| crystal | space group | theory | ΔHf [eV per atom] |
|---|---|---|---|
| ScSbSe | P4/nmm, no. 129 | DFT (r2SCAN) | -1.18 |